Relaxed structures from a DFT study of interstitial O near the interface of amorphous La2O3 on amorphous SiO2

They can include metastable forms and reference structures, such as a clean host or a free molecule. Learned potentials proposed many of the starting structures, and made any amorphous part.

A periodic cell (La72O249Si70, charge -1, net moment 1 μB), relaxed in HSE06:
391
Lattice="11 11 0 -11 11 0 0 0 26.0342" pbc="T T T"
Si 1.344 3.867 0.077
La -6.092 10.44 0.102
La 4.849 10.449 0.085
Si 1.364 14.874 0.082
O -5.309 8.106 0.258
O 5.65 8.104 0.259
O 0.959 8.155 0.318
O 0.978 19.186 0.338
La -9.688 11.861 0.496
La 1.306 11.864 0.479
O -3.6 10.801 0.586
O 7.38 10.791 0.565
La -2.317 2.991 0.793
O -1.04 11.398 0.846
O 9.947 11.388 0.841
La -2.273 14.013 0.809
O 0.09 3.237 0.877
O 2.703 3.329 0.859
La -0.69 6.439 0.924
O 0.108 14.228 0.862
O 2.714 14.314 0.859
La -0.668 17.466 0.955
O -7.972 10.524 1.111
O 2.973 10.454 1.102
La 2.799 6.984 1.391
La 2.816 18.031 1.444
O -4.89 14.285 1.54
O 6.109 14.272 1.554
O -2.22 4.935 2.216
O -2.177 15.929 2.257
La 7.189 8.989 2.44
O -5.594 10.586 2.44
O 5.342 10.59 2.43
O -1.511 8.205 2.538
La -3.764 8.964 2.503
O -1.601 19.176 2.532
O 0.905 6.114 2.59
O 0.901 17.226 2.653
La -4.539 5.291 2.846
La -4.52 16.34 2.764
O 4.105 5.68 2.912
O 1.281 11.928 2.938
O -2.397 13.025 2.863
O 8.579 13.024 2.851
O 4.088 16.651 2.947
O -9.742 11.877 2.961
O -7.991 8.342 3.342
La -0.948 11.029 3.314
La 10.037 11.024 3.304
La 2.73 3.798 3.357
O 2.795 8.265 3.365
La -4.639 12.551 3.406
La 2.694 14.791 3.366
La -7.834 10.632 3.488
La 3.083 10.578 3.481
La 6.34 12.511 3.457
O -4.618 7.45 4.036
O 6.362 7.487 3.996
O -6.925 13.177 4.1
O 4.074 13.215 4.12
La -1.4 3.853 4.237
La 0.156 7.531 4.219
O 7.867 10.239 4.318
La -0.075 18.457 4.321
O -3.073 10.196 4.361
La -1.504 14.825 4.355
O -4.086 15.103 4.519
O 6.952 15.027 4.588
O 0.409 9.789 4.817
O 0.974 3.616 4.862
La 4.009 7.093 4.94
O 0.938 14.615 4.89
O 0.211 20.709 4.869
La -7.04 7.082 4.97
O -0.931 1.604 5.06
O -0.913 12.568 5.088
O 3.554 4.871 5.581
O -0.993 5.755 5.62
O 3.513 15.84 5.624
O -4.556 12.515 5.697
O -1.054 16.692 5.705
La 1.201 1.479 5.807
O 6.33 12.383 5.781
La 1.219 12.497 5.798
La 7.383 8.56 6.017
O -8.108 10.699 5.993
O 3.003 10.719 5.984
O 1.721 18.28 6.002
O 1.793 7.309 6.056
La -3.695 8.528 6.084
La 5.299 14.431 6.191
La -5.663 14.472 6.167
La 8.463 11.959 6.54
La -2.534 11.947 6.565
La 1.406 5.091 6.747
O 5.225 8.154 6.833
La 1.373 16.084 6.769
O -5.848 8.154 6.859
La 1.346 9.403 7.023
La 1.206 20.349 7.014
O -1.871 19.015 7.424
O -2.272 14.118 7.54
O -2.295 3.07 7.565
O -3.75 10.269 7.628
O 1.446 2.755 7.722
La -2.232 5.558 7.746
O 7.345 10.23 7.673
La -6.253 10.472 7.744
La 4.845 10.535 7.68
O -0.461 10.873 7.652
O 10.547 11.065 7.72
O -2.315 7.839 7.786
O 1.416 13.746 7.751
La -2.225 16.73 7.948
O -4.771 4.922 8.052
O -4.736 15.94 8.075
O -6.05 13.002 8.23
O 4.971 13.003 8.287
O -0.114 5.212 8.578
O -8.279 9.751 8.642
O 2.788 9.933 8.682
O -0.112 16.284 8.66
O 2.875 5.385 8.803
O 2.887 16.4 8.846
La -6.188 6.774 9.047
La 4.787 6.77 9.004
La 9.277 9.657 9.135
La -0.469 2.822 9.202
La -1.771 9.679 9.152
La -4.018 13.909 9.194
La -0.506 13.891 9.246
La -7.868 13.942 9.348
La 6.986 13.949 9.257
La 3.127 13.94 9.373
O -5.87 9.133 9.796
O 5.155 9.117 9.791
O -2.152 12.287 9.927
O 8.826 12.415 10.02
O -2.455 4.533 10.105
O -2.38 15.295 10.14
O -2.848 18.271 10.226
La 1.124 6.084 10.419
O -0.116 8.37 10.457
La 1.198 17.096 10.463
O 0.192 19.57 10.506
O 1.121 3.68 10.723
O 1.165 14.672 10.74
O -8.427 12.197 10.846
La -8.255 9.778 10.864
La 3.035 9.84 10.883
O 2.709 12.23 10.94
O 6.021 6.469 11.056
O -4.889 6.586 11.113
O 3.153 7.251 11.085
O 3.194 18.268 11.141
O -2.574 9.821 11.413
O 8.559 9.913 11.426
O -4.526 13.335 11.505
O -6.864 14.766 11.487
O 4.157 14.828 11.523
La 6.525 8.755 11.57
O 6.535 13.474 11.561
La -4.687 8.866 11.683
La -2.95 16.401 11.998
La -2.987 5.344 12.094
La -2.475 12.163 12.133
La 8.51 12.157 12.207
O -6.238 10.502 12.449
O 5.049 10.562 12.37
Si -5.629 14.145 12.359
Si 5.379 14.204 12.406
La 1.986 2.574 12.532
O -0.323 6.235 12.649
La -0.765 8.717 12.607
La 2.02 13.592 12.571
O -0.291 17.276 12.632
La -0.736 19.758 12.625
La 4.246 6.07 12.727
La 4.252 17.108 12.793
O 0.007 12.484 12.913
O 0.009 1.477 13.025
O 1.548 9.645 12.975
O -9.478 9.709 13.086
O -4.997 15.42 13.107
O -2.166 3.397 13.24
O 1.958 5.023 13.216
O -2.175 14.387 13.195
O 5.984 15.47 13.198
O 1.967 16.055 13.227
O -2.821 7.572 13.362
O -6.407 13.071 13.359
O 4.635 13.086 13.37
O -2.779 18.604 13.381
Si 4.81 11.475 13.65
Si -6.304 11.471 13.708
Si 0.585 5.603 13.833
O 5.711 7.666 13.803
Si 0.585 16.63 13.832
O -5.32 7.705 13.897
O -1.484 10.708 13.93
O 9.493 10.699 14.009
O 3.366 11.142 14.322
Si -0.391 11.804 14.34
Si -0.422 0.794 14.441
Si 2.057 10.175 14.395
Si -8.98 10.213 14.519
O -7.705 11.231 14.497
Si -3.868 7.745 14.592
Si 7.127 7.733 14.571
O -4.949 11.318 14.622
O -0.259 15.503 14.65
Si -1.548 3.505 14.713
O -0.238 4.483 14.688
O 6.102 11.37 14.652
Si -1.554 14.5 14.663
O 0.964 6.812 14.912
O 0.957 17.824 14.931
O 0.91 11.126 15.083
O -10.157 11.104 15.229
O -1.035 13.049 15.216
O -1.084 2.05 15.291
O 2.499 8.898 15.307
O 3.545 6.365 15.404
O -8.505 8.908 15.377
O 7.301 9.13 15.394
O -3.635 9.159 15.373
O 3.532 17.375 15.438
O -2.709 4.126 15.686
O -3.583 6.613 15.728
Si 2.242 7.368 15.717
O -2.709 15.088 15.669
O -3.593 17.581 15.69
Si 2.226 18.373 15.757
Si -4.3 10.523 15.883
Si 6.702 10.522 15.901
O -5.342 15.752 16.18
O 5.66 15.78 16.206
Si -3.742 16.128 16.35
Si -3.741 5.155 16.377
Si 4.251 5.423 16.581
Si 4.248 16.436 16.61
O -3.195 11.429 16.652
O 7.825 11.375 16.703
O -5.509 10.219 16.916
O 5.46 10.261 16.908
O 3.128 4.315 16.951
O 3.133 15.318 16.974
O 2.111 7.361 17.334
O 2.091 18.342 17.373
O 1.002 2.873 17.733
O 0.99 13.895 17.738
O 4.493 6.417 17.835
O -3.378 16.156 17.948
O 4.487 17.427 17.867
O -3.371 5.166 17.971
Si 8.31 12.15 18.027
Si -2.703 12.161 17.999
O -1.082 1.328 18.12
O -1.095 12.348 18.089
Si 2.406 3.535 18.169
O -3.418 13.598 18.188
O 7.603 13.598 18.171
Si 2.397 14.543 18.187
Si 3.35 7.435 18.389
Si 5.202 9.889 18.447
Si 3.338 18.439 18.418
O -7.079 8.919 18.542
O 3.938 8.91 18.535
Si -5.797 9.877 18.457
O -7.561 13.384 18.616
O 3.419 13.379 18.629
Si -0.233 13.552 18.748
Si -0.218 2.544 18.751
O -1.2 3.83 18.892
Si -2.82 3.943 18.878
O -1.219 14.833 18.907
Si -2.839 14.948 18.882
O -4.477 9.154 19.1
O 6.544 9.178 19.057
O -6.149 11.237 19.261
O 4.842 11.233 19.273
O -3.122 11.337 19.309
O 1.986 4.531 19.385
O 7.879 11.368 19.363
O 1.981 15.538 19.405
O 2.869 6.936 19.82
Si -7.212 12.321 19.779
Si 3.777 12.316 19.788
O 2.871 17.941 19.853
Si -3.381 9.932 20.014
Si 7.621 9.934 20.01
O 0.386 2.176 20.218
O -1.939 9.223 20.244
O 9.064 9.226 20.236
O 0.372 13.165 20.21
O -8.549 11.557 20.264
O 2.441 11.55 20.276
O -3.314 4.053 20.411
O -3.337 15.07 20.416
Si 2.52 5.537 20.528
Si 2.516 16.538 20.553
O -6.58 13.186 20.995
O 4.416 13.181 20.999
O 3.854 4.834 21.095
Si -9.874 12.017 21.087
Si 1.115 12.018 21.092
O 3.845 15.828 21.117
O 0.339 8.215 21.199
O 0.065 10.808 21.187
O 0.333 19.213 21.218
O 0.076 21.806 21.169
Si -0.729 9.418 21.328
Si -0.729 20.424 21.324
O 6.844 10.148 21.4
O -4.131 10.202 21.409
O 1.496 5.943 21.724
O 1.494 16.947 21.75
Si -6.588 14.544 21.867
Si 4.422 14.537 21.873
Si -3.513 3.822 21.99
Si -3.526 14.823 21.997
Si 1.348 7.493 22.243
O 2.869 8.104 22.225
O 2.866 19.115 22.24
O 5.908 14.88 22.338
Si 1.347 18.5 22.263
O -5.105 14.879 22.356
O -9.341 12.546 22.521
O 1.653 12.563 22.52
O -2.982 13.37 22.499
O 8.028 13.372 22.502
O -2.825 5.007 22.823
O -1.439 9.409 22.764
O -2.83 15.997 22.839
O -1.446 20.437 22.758
Si -4.679 10.11 22.892
Si 6.314 10.094 22.889
O -6.23 9.7 23.053
O 4.761 9.694 23.069
O -7.48 14.328 23.199
O 3.553 14.307 23.217
Si -7.123 8.399 23.448
Si 3.87 8.385 23.442
O -4.605 11.554 23.611
O 6.39 11.55 23.579
O 0.841 7.775 23.744
O -3.822 9.026 23.722
O 7.176 9.023 23.728
O -6.112 7.208 23.821
O 4.888 7.198 23.81
Si -8.526 13.185 23.778
Si 2.479 13.186 23.78
O 0.847 18.787 23.766
Si -2.244 8.708 23.947
Si -3.435 12.666 23.904
Si 7.554 12.66 23.894
Si -2.241 19.711 23.934
O -2.005 7.134 24.024
O -1.988 18.139 23.978
Si -2.697 5.684 24.286
Si -2.68 16.7 24.289
O -2.195 11.874 24.601
O 8.791 11.87 24.598
O 1.373 2.976 24.683
O 1.394 14.006 24.674
O -7.943 8.728 24.817
O 3.043 8.704 24.808
O -10.044 10.348 24.777
O 0.944 10.332 24.768
O -7.614 12.335 24.798
O 3.362 12.307 24.803
O -4.013 13.726 24.938
O 6.961 13.711 24.928
O -4.149 5.973 24.977
Si 1.339 8.823 24.951
O -4.121 17.015 24.99
Si 1.354 19.84 24.963
O -1.816 4.908 25.341
Si -5.491 6.838 25.302
Si 5.508 6.837 25.293
O -1.823 9.318 25.374
O 9.176 9.311 25.368
O -1.8 15.941 25.358
La -6.146 14.474 25.745
La 4.858 14.504 25.769
O 1.348 5.44 25.948
Si -2.169 10.832 25.898
Si 8.82 10.825 25.889
O 4.55 5.755 26.001
O 1.365 16.45 26.003
O 4.537 16.78 26.026

A periodic cell (La72O249Si70, charge -2), relaxed in HSE06:
391
Lattice="11 11 0 -11 11 0 0 0 26.0342" pbc="T T T"
Si 1.346 3.868 0.069
La -6.127 10.433 0.124
La 4.856 10.448 0.088
Si 1.367 14.85 0.105
O 5.657 8.1 0.24
O -5.323 8.098 0.26
O 0.958 8.146 0.333
O 0.988 19.165 0.347
La 1.302 11.844 0.494
La -9.707 11.869 0.51
O -3.617 10.794 0.58
O 7.376 10.785 0.557
La -2.321 2.994 0.808
O -1.05 11.384 0.838
La -2.286 13.995 0.812
O 0.082 3.239 0.852
O 2.693 3.321 0.862
O 9.941 11.368 0.859
O 0.105 14.207 0.878
O 2.714 14.276 0.879
La -0.689 6.426 0.953
La -0.666 17.443 0.979
O -8.007 10.523 1.13
O 2.984 10.457 1.105
La 2.802 6.958 1.411
O -4.873 14.248 1.533
La 2.816 18.001 1.471
O 6.132 14.257 1.551
O -2.22 4.919 2.246
O -2.193 15.903 2.256
La 7.19 8.93 2.388
O -5.621 10.567 2.437
O 5.356 10.562 2.424
O -1.531 8.197 2.538
La -3.795 8.936 2.486
O -1.61 19.115 2.529
O 0.906 6.107 2.61
O 0.893 17.223 2.683
La -4.537 16.288 2.794
La -4.532 5.252 2.865
O 4.08 5.626 2.92
O 1.282 11.873 2.949
O -2.403 12.99 2.853
O 8.611 13.016 2.852
O 4.094 16.609 2.947
O -9.749 11.928 2.961
O -7.92 8.327 3.344
La -0.959 10.994 3.309
La 10.035 11.022 3.34
La 2.673 3.748 3.384
O 2.832 8.261 3.363
La -4.638 12.502 3.418
La 2.732 14.728 3.401
La -7.884 10.626 3.517
La 3.12 10.569 3.487
La 6.412 12.425 3.517
O -4.596 7.417 4.037
O 6.348 7.45 3.972
O -6.902 13.185 4.083
O 4.141 13.162 4.139
O 7.849 10.202 4.229
La -1.458 3.799 4.314
La 0.104 7.496 4.253
O -3.112 10.203 4.325
La -1.474 14.801 4.347
La -0.1 18.439 4.357
O -4.079 15.049 4.54
O 6.968 14.974 4.601
O 0.308 20.705 4.808
O 0.924 3.568 4.918
La 3.991 7.065 4.946
O 0.322 9.738 4.874
O 0.968 14.538 4.893
La -7.02 7.043 4.977
O -1.02 1.554 5.136
O -0.929 12.541 5.07
O 3.521 4.834 5.592
O -1.015 5.757 5.633
O 3.537 15.781 5.618
O -4.612 12.451 5.725
O -0.958 16.612 5.688
O 6.391 12.309 5.831
La 1.181 12.436 5.85
La 1.121 1.441 5.917
La 7.36 8.58 5.965
O -8.11 10.737 6.01
O 2.971 10.681 5.987
O 1.748 18.241 5.981
O 1.779 7.29 6.052
La -3.686 8.55 6.069
La -5.694 14.43 6.159
La 5.318 14.371 6.195
La -2.545 11.956 6.551
La 1.39 5.076 6.768
O -5.831 8.167 6.83
O 5.199 8.153 6.805
La 8.51 11.941 6.774
La 1.362 16.049 6.751
La 1.247 20.315 7.004
La 1.327 9.366 7.05
O -1.814 18.961 7.217
O -2.284 14.084 7.538
O -2.299 3.148 7.579
O -3.735 10.283 7.638
O 10.612 10.983 7.643
O -2.235 7.91 7.728
O 7.351 10.128 7.718
La -6.233 10.49 7.733
La 4.853 10.493 7.695
O -0.431 10.954 7.666
O 1.39 2.775 7.788
La -2.235 5.622 7.759
O 1.423 13.736 7.765
La -2.234 16.765 8.029
O -4.763 4.986 8.054
O -4.765 15.918 8.102
O -6.085 12.995 8.234
O 4.99 13.019 8.292
O -0.118 5.275 8.599
O -8.224 9.685 8.623
O 2.778 9.924 8.695
O -0.096 16.276 8.657
O 2.862 5.392 8.812
O 2.894 16.401 8.853
La 4.775 6.738 9.014
La -6.195 6.809 9.049
La 9.313 9.33 9.148
La -1.771 9.735 9.159
La -4.033 13.886 9.177
La -0.507 13.876 9.236
La -0.497 2.949 9.3
La 6.965 14.046 9.284
La 3.132 13.946 9.375
La -7.885 13.953 9.373
O -5.802 9.126 9.771
O 5.146 9.108 9.766
O -2.155 12.284 9.94
O 8.769 12.543 9.999
O -2.432 4.61 10.129
O -2.386 15.272 10.095
O -2.576 18.313 10.098
La 1.121 6.144 10.446
O -0.135 8.406 10.456
La 1.21 17.096 10.45
O 0.358 19.64 10.513
O 1.173 14.672 10.738
O 1.127 3.74 10.774
La -8.325 9.776 10.85
La 3.059 9.84 10.894
O -8.467 12.214 10.852
O 2.732 12.238 10.95
O 5.899 6.47 11.091
O -4.89 6.589 11.132
O 3.098 7.294 11.098
O 3.21 18.284 11.134
O -2.585 9.847 11.424
O 8.6 9.941 11.386
La 6.581 8.717 11.476
O -4.545 13.336 11.492
O -6.881 14.767 11.499
O 4.154 14.846 11.539
O 6.54 13.526 11.574
La -4.699 8.889 11.684
La -2.948 16.519 11.845
La -2.997 5.369 12.13
La -2.486 12.205 12.141
La 8.487 12.153 12.17
O 5.143 10.58 12.334
O -6.258 10.513 12.448
Si -5.626 14.165 12.359
Si 5.374 14.226 12.427
La 1.995 2.594 12.559
La -0.778 8.746 12.609
La 2.023 13.603 12.568
O -0.255 17.32 12.619
La -0.723 19.777 12.607
La 4.255 6.093 12.736
O -0.315 6.266 12.672
La 4.249 17.13 12.795
O -0.005 12.501 12.869
O 0.003 1.498 13.018
O 1.538 9.65 12.975
O -9.477 9.715 13.108
O -2.165 14.461 13.138
O -4.99 15.439 13.094
O -2.175 3.401 13.238
O 5.966 15.489 13.235
O 1.975 16.064 13.24
O 1.955 5.029 13.267
O -2.822 7.586 13.375
O -6.399 13.086 13.368
O 4.645 13.083 13.37
O -2.768 18.639 13.359
Si 4.852 11.469 13.62
Si -6.308 11.484 13.704
O 5.72 7.712 13.78
Si 0.595 16.661 13.828
Si 0.579 5.618 13.859
O -5.323 7.72 13.917
O -1.467 10.728 13.941
O 9.497 10.704 13.997
O 3.411 11.097 14.276
Si -0.381 11.843 14.311
Si -0.429 0.808 14.427
Si 2.063 10.193 14.381
Si 7.134 7.76 14.546
Si -8.981 10.236 14.533
O -7.705 11.254 14.507
Si -3.87 7.756 14.604
O -4.949 11.318 14.614
Si -1.566 14.552 14.613
O -0.271 15.554 14.647
Si -1.562 3.509 14.711
O -0.265 4.503 14.702
O 6.123 11.384 14.653
O 0.969 17.853 14.932
O 0.949 6.821 14.951
O 0.949 11.205 15.044
O -10.161 11.134 15.229
O -1.041 13.095 15.163
O -1.094 2.056 15.29
O 2.459 8.928 15.333
O 3.543 6.408 15.425
O -8.505 8.941 15.409
O 7.319 9.141 15.397
O -3.626 9.167 15.388
O 3.536 17.402 15.451
O -2.725 15.1 15.64
O -2.726 4.124 15.688
O -3.579 6.62 15.736
Si 2.227 7.394 15.739
O -3.596 17.6 15.663
Si 2.229 18.4 15.767
Si -4.302 10.532 15.879
Si 6.712 10.529 15.899
O -5.35 15.779 16.174
O 5.657 15.793 16.222
Si -3.745 16.148 16.322
Si -3.743 5.162 16.384
Si 4.248 5.448 16.584
O -3.202 11.445 16.647
Si 4.248 16.457 16.617
O 7.828 11.378 16.718
O 3.125 4.335 16.948
O -5.513 10.226 16.91
O 5.463 10.266 16.901
O 3.131 15.339 16.979
O 2.108 7.382 17.359
O 2.091 18.356 17.385
O 1.003 2.885 17.738
O 0.998 13.904 17.736
O 4.492 6.425 17.853
O -3.372 16.169 17.923
O 4.488 17.441 17.879
O -3.367 5.172 17.978
Si -2.703 12.175 17.99
Si 8.314 12.156 18.037
O -1.077 1.335 18.129
O -1.094 12.363 18.071
Si 2.406 3.554 18.166
O -3.418 13.612 18.181
O 7.606 13.604 18.177
Si 2.4 14.557 18.188
Si 3.353 7.448 18.404
Si 5.209 9.902 18.441
Si 3.338 18.452 18.428
O 3.946 8.921 18.546
Si -5.796 9.889 18.453
O -7.078 8.931 18.554
O -7.559 13.403 18.616
O 3.425 13.394 18.628
Si -0.232 13.563 18.738
Si -0.214 2.552 18.758
O -1.198 3.837 18.903
Si -2.819 3.948 18.885
O -1.215 14.846 18.891
Si -2.836 14.965 18.864
O 6.553 9.194 19.048
O -4.473 9.17 19.093
O 4.846 11.247 19.265
O -6.144 11.253 19.25
O -3.112 11.35 19.303
O 1.984 4.551 19.381
O 7.886 11.381 19.379
O 1.981 15.545 19.411
O 2.878 6.949 19.838
Si -7.209 12.334 19.772
Si 3.78 12.328 19.785
O 2.871 17.948 19.862
Si -3.378 9.946 20.009
Si 7.622 9.942 20.015
O 0.392 2.182 20.224
O -1.938 9.232 20.242
O 9.064 9.233 20.244
O 0.365 13.171 20.202
O -8.545 11.565 20.255
O 2.441 11.565 20.269
O -3.315 4.053 20.418
O -3.325 15.085 20.402
Si 2.518 5.546 20.534
Si 2.518 16.544 20.56
O -6.574 13.191 20.99
O 4.417 13.187 21
O 3.843 4.833 21.105
Si -9.866 12.019 21.086
Si 1.114 12.028 21.087
O 3.848 15.833 21.122
O 0.334 8.221 21.207
O 0.069 10.814 21.18
O 0.326 19.211 21.226
O 0.086 21.805 21.167
Si -0.73 9.427 21.329
Si -0.727 20.428 21.33
O 6.833 10.141 21.399
O -4.129 10.218 21.402
O 1.488 5.948 21.726
O 1.493 16.948 21.756
Si -6.581 14.546 21.868
Si 4.42 14.54 21.88
Si -3.514 3.813 21.997
Si -3.516 14.829 21.984
O 2.86 8.109 22.235
O 2.858 19.122 22.241
Si 1.341 7.496 22.252
O -5.095 14.894 22.335
O 5.907 14.878 22.343
Si 1.344 18.5 22.272
O -9.328 12.54 22.52
O 1.648 12.571 22.518
O -2.984 13.369 22.486
O 8.025 13.36 22.502
O -2.82 4.992 22.831
O -1.442 9.425 22.763
O -2.813 15.993 22.83
O -1.442 20.447 22.765
Si -4.685 10.119 22.883
Si 6.315 10.082 22.894
O -6.235 9.702 23.031
O 4.763 9.683 23.082
O -7.458 14.313 23.206
O 3.546 14.309 23.219
Si -7.129 8.409 23.447
Si 3.866 8.377 23.452
O 6.4 11.535 23.586
O -4.617 11.565 23.597
O -3.83 9.033 23.709
O 7.181 9.003 23.718
O -6.124 7.212 23.821
O 4.877 7.18 23.807
O 0.835 7.766 23.754
Si -8.517 13.179 23.782
Si 2.477 13.183 23.785
O 0.849 18.783 23.776
Si -2.253 8.711 23.937
Si -3.443 12.67 23.894
Si 7.558 12.651 23.9
Si -2.235 19.704 23.935
O -2.014 7.137 23.989
O -1.972 18.134 23.967
Si -2.699 5.691 24.286
Si -2.667 16.694 24.283
O -2.211 11.869 24.596
O 8.8 11.868 24.605
O 1.383 2.985 24.67
O 1.393 13.995 24.688
O -7.944 8.747 24.815
O 3.04 8.691 24.819
O -10.062 10.34 24.794
O 0.944 10.319 24.774
O -7.617 12.324 24.806
O 3.365 12.299 24.795
O -4.018 13.737 24.92
O 6.961 13.706 24.926
O -4.153 5.985 24.965
Si 1.337 8.81 24.965
O -4.111 17.018 24.971
Si 1.353 19.836 24.979
Si -5.503 6.833 25.3
Si 5.514 6.825 25.285
O -1.824 4.928 25.355
O -1.838 9.311 25.369
O 9.17 9.302 25.372
O -1.795 15.932 25.354
La -6.148 14.457 25.767
La 4.86 14.486 25.793
O 1.353 5.442 25.95
Si -2.185 10.825 25.894
Si 8.821 10.818 25.895
O 4.569 5.742 26.009
O 1.377 16.426 26.032
O 4.533 16.766 26.019
